Calculated properties

We ran GGA-PBEsol on neutral Ru on the Al site (4-fold site) in RuPtAl4 (R-3m) (pure-element reservoirs, 24-atom supercell) and found that its E_form is 2.17 eV.

When Mo4BSi(101) surface (P4/mcc) (film 5.5 angstroms in thickness) is calculated with HSE, the calculated E_g is 0.00 eV.

When CsCuSe(100) surface (Cmcm) (film 8.2 angstroms in thickness) is calculated with GGA-PBEsol, the calculated E_g is 0.21 eV.

We ran HSE on MgCdZnS3(100) surface (Imm2) (film 7.9 angstroms in thickness) and found that its surface energy γ is 0.47 J/m².